Calculated properties

crystal; space group; system; functional; average isomer shift relative to NpAl2 [mm/s]
triclinic Cs2 Np3 O12 Pa1; P-1; Mössbauer signal from 237Np nuclei; r²SCAN; -52
rhombohedral Cs2 Np1 O6 Y1; R-3m; Mössbauer signal from 237Np nuclei; r²SCAN; -81
triclinic Ag1 Np3 Rb2 S8; P1; Mössbauer signal from 237Np nuclei; r²SCAN+rVV10; -8
NpZrO3; Pmc21; 237Np Mössbauer spectrum; r²SCAN; 25
triclinic Ir1 Np3 O12 Rb2; P1; Mössbauer signal from 237Np nuclei; r²SCAN; -57
rhombohedral B2 C1 Np1; R-3m; Mössbauer signal from 237Np nuclei; r²SCAN; 7
orthorhombic Mn1 Ni1 Np2 S5; Cmc21; Mössbauer signal from 237Np nuclei; r²SCAN; 22
monoclinic Np2 Pa2 S7; Cm; Mössbauer signal from 237Np nuclei; r²SCAN; 23
monoclinic Li1 Na2 Np3 Se6; C2/m; Mössbauer signal from 237Np nuclei; r²SCAN+rVV10; 23
triclinic Cs1 Np3 O9; P-1; Mössbauer signal from 237Np nuclei; r²SCAN; -51
triclinic Np3 O12 Pa1 Rb2; P-1; Mössbauer signal from 237Np nuclei; r²SCAN; -52
trigonal As1 N1 Np2 O1; P3m1; Mössbauer signal from 237Np nuclei; r²SCAN; -5
monoclinic Np3 Rb3 Se8 Th1; C2/m; Mössbauer signal from 237Np nuclei; r²SCAN+rVV10; 24
monoclinic Li2 Np3 Se6 Tl1; C2/m; Mössbauer signal from 237Np nuclei; r²SCAN+rVV10; 23
Tl2Np3TeO12; P-1; 237Np Mössbauer spectrum; r²SCAN; -40
orthorhombic F2 Np2 O5 Rb3; Cmmm; Mössbauer signal from 237Np nuclei; r²SCAN; -22
monoclinic Np3 O12 Rb2 Sc1; C2/m; Mössbauer signal from 237Np nuclei; r²SCAN; -69
Cs2AcNp3O12; C2/m; 237Np Mössbauer spectrum; r²SCAN; -65